With PBE+U, we obtain for Mn3Ba2F10 in C2/m, No. 12 a volume of 15.3 Å^3/atom.